First-principles data

Formula, Case, Theory, Remark, Overall reaction energy per atom removed [eV]
α-AlF3(11-20), "reaction Al* + 3 F* + CO(g) → Al vacancy + AlF3(CO)(g) at a top Al atom (originally bonded to 5 F), A = 1.39 nm² per surface cell", ωB97M-V//r2SCAN+rVV10, not checked against measurements, 3.44